Computed values

1. MnPS3 in C2/m: rev-vdW-DF2 V/N 19.9 Å³ per atom
2. Sn3GeO8 in Pmm2, No. 25: DFT-PBEsol (remark: doubtful: it includes the strain energy of another functional's geometry) heat of formation -1.72 eV per atom